Simulation summary

At the r²SCAN+SOC level, AlSiS [R-3m] (remark: The undoped crystal's own electrons and holes change the coefficient by 10 μV/K or more up to 10¹⁸ per cm³ at 900 K, and the second set's often at heavier doping and lower temperature too. Those values hang on the gap, and on giving electrons and holes the same relaxation time. r2SCAN usually makes a gap too narrow. HSE06 gives these bands a gap of 1.47 eV) shows an intrinsic Seebeck coefficient at 600 K of 102 uV/K and an intrinsic Seebeck coefficient at 900 K of 70 uV/K.

At the r²SCAN+SOC level, Ba2SiP2 [P21/c] (remark: The undoped crystal's own electrons and holes change the coefficient by 10 μV/K or more up to 10¹⁸ per cm³ at 600 K and up to 10¹⁹ at 900 K, and the second set's often at heavier doping and lower temperature too. Those values, of which some even have their sign reversed, hang on the gap, and on giving electrons and holes the same relaxation time. r2SCAN usually makes a gap too narrow. HSE06 gives these bands a gap of 0.80 eV) shows an intrinsic Seebeck coefficient along the direction of highest electrical conductivity at 300 K of -454 uV/K, an intrinsic Seebeck coefficient along the direction of highest electrical conductivity at 600 K of -288 uV/K, an intrinsic Seebeck coefficient along the direction of highest electrical conductivity at 900 K of -224 uV/K, a S (undoped, second-best conducting axis, 300 K) of 150 uV/K, a S (undoped, second-best conducting axis, 600 K) of 76 uV/K and a S (undoped, second-best conducting axis, 900 K) of -320 uV/K.

At the r²SCAN+SOC level, LaAg2BiO2Se2 [P4mm] (remark: The undoped crystal's own electrons and holes change the coefficient by 10 μV/K or more up to 10¹⁸ per cm³ at 600 K and up to 10²⁰ at 900 K, and the second set's often at heavier doping and lower temperature too. Those values, of which some even have their sign reversed, hang on the gap, and on giving electrons and holes the same relaxation time. r2SCAN usually makes a gap too narrow. HSE06 gives these bands a gap of 0.92 eV) shows an undoped a-axis Seebeck coefficient at 300 K of -526 uV/K, an undoped a-axis Seebeck coefficient at 600 K of -289 uV/K, an undoped a-axis Seebeck coefficient at 900 K of -209 uV/K, a Seebeck coefficient S_c of the undoped material at 300 K of -767 uV/K, a Seebeck coefficient S_c of the undoped material at 600 K of -401 uV/K and a Seebeck coefficient S_c of the undoped material at 900 K of -264 uV/K.

At the r²SCAN+SOC level, Zn2TeSe [P-4m2] shows an intrinsic Seebeck coefficient at 900 K of -440 uV/K.

According to r²SCAN+SOC, BaCu2O2 [I41/amd] has an undoped a-axis Seebeck coefficient at 900 K of -842 uV/K and a Seebeck coefficient S_c of the undoped material at 900 K of -445 uV/K.

At the r²SCAN+SOC level, CrB-type strontium monogermanide (remark: The undoped crystal's own electrons and holes change the coefficient by 10 μV/K or more up to 10²¹ per cm³ at 300 K, up to 10²¹ at 600 K and up to 10²¹ at 900 K, and the second set's often at heavier doping and lower temperature too. Those values, of which some even have their sign reversed, hang on the overlap, and on giving electrons and holes the same relaxation time. r2SCAN can close a real gap) shows an intrinsic Seebeck coefficient at 300 K of -3 uV/K, an intrinsic Seebeck coefficient at 600 K of -8 uV/K and an intrinsic Seebeck coefficient at 900 K of -16 uV/K.

According to HSE06+SOC, Ba3Rh(CN)3 [P63/m] has an undoped a-axis Seebeck coefficient at 600 K of -613 uV/K, an undoped a-axis Seebeck coefficient at 900 K of -449 uV/K, a Seebeck coefficient S_c of the undoped material at 600 K of 267 uV/K and a Seebeck coefficient S_c of the undoped material at 900 K of 188 uV/K.

At the r²SCAN+SOC level, AgCuAl2Se4 [I-42m] (remark: The undoped crystal's own electrons and holes change the coefficient by 10 μV/K or more up to 10¹⁸ per cm³ at 900 K, and the second set's often at heavier doping and lower temperature too. Those values hang on the gap, and on giving electrons and holes the same relaxation time. r2SCAN usually makes a gap too narrow. HSE06 gives these bands a gap of 1.68 eV) shows an intrinsic Seebeck coefficient at 600 K of -678 uV/K and an intrinsic Seebeck coefficient at 900 K of -470 uV/K.

At the r²SCAN+SOC level, YAg3Se3 [R-3] (remark: The undoped crystal's own electrons and holes change the coefficient by 10 μV/K or more up to 10¹⁸ per cm³ at 900 K, and the second set's often at heavier doping and lower temperature too. Those values hang on the gap, and on giving electrons and holes the same relaxation time. r2SCAN usually makes a gap too narrow. HSE06 gives these bands a gap of 1.49 eV) shows an intrinsic Seebeck coefficient at 600 K of -587 uV/K and an intrinsic Seebeck coefficient at 900 K of -402 uV/K.

At the r²SCAN+SOC level, YbAuSb [P63mc] (remark: The undoped crystal's own electrons and holes change the coefficient by 10 μV/K or more up to 10²¹ per cm³ at 300 K, up to 10²¹ at 600 K and up to 10²¹ at 900 K, and the second set's often at heavier doping and lower temperature too. Those values, of which some even have their sign reversed, hang on the overlap, and on giving electrons and holes the same relaxation time. r2SCAN can close a real gap) shows an intrinsic Seebeck coefficient at 300 K of -61 uV/K, an intrinsic Seebeck coefficient at 600 K of -102 uV/K and an intrinsic Seebeck coefficient at 900 K of -106 uV/K.

At the r²SCAN+SOC level, BaSr4Te5 [I4/mmm] shows an intrinsic Seebeck coefficient at 900 K of -271 uV/K.

According to r²SCAN+SOC, Al5C3N [P63mc] (remark: The undoped crystal's own electrons and holes change the coefficient by 10 μV/K or more up to 10¹⁸ per cm³ at 900 K, and the second set's often at heavier doping and lower temperature too. Those values hang on the gap, and on giving electrons and holes the same relaxation time. r2SCAN usually makes a gap too narrow. HSE06 gives these bands a gap of 1.62 eV) has an intrinsic Seebeck coefficient at 600 K of -690 uV/K and an intrinsic Seebeck coefficient at 900 K of -460 uV/K.

According to r²SCAN+SOC, wolframite-type InVO4 [P2/c] has an intrinsic Seebeck coefficient at 900 K of 95 uV/K.

According to HSE06+SOC, Cu2CdSiSe4 [Pmn21] has an intrinsic Seebeck coefficient at 900 K of -644 uV/K.

At the r²SCAN+SOC level, Y3In3TiS8 [R-3m] (remark: The undoped crystal's own electrons and holes change the coefficient by 10 μV/K or more up to 10¹⁹ per cm³ at 300 K, up to 10¹⁹ at 600 K and up to 10²⁰ at 900 K, and the second set's often at heavier doping and lower temperature too. Those values hang on the gap, and on giving electrons and holes the same relaxation time. r2SCAN usually makes a gap too narrow. HSE06 gives these bands a gap of 0.30 eV) shows an intrinsic Seebeck coefficient at 300 K of 63 uV/K, an intrinsic Seebeck coefficient at 600 K of 65 uV/K and an intrinsic Seebeck coefficient at 900 K of 71 uV/K.

According to HSE06+SOC, Sr2Zn2As3 [C2/m] has an intrinsic Seebeck coefficient along the direction of highest electrical conductivity at 600 K of 50 uV/K, an intrinsic Seebeck coefficient along the direction of highest electrical conductivity at 900 K of 64 uV/K, a S (undoped, second-best conducting axis, 600 K) of -208 uV/K, a S (undoped, second-best conducting axis, 900 K) of -89 uV/K, an undoped Seebeck coefficient along the third-best conducting direction at 600 K of -462 uV/K and an undoped Seebeck coefficient along the third-best conducting direction at 900 K of -305 uV/K.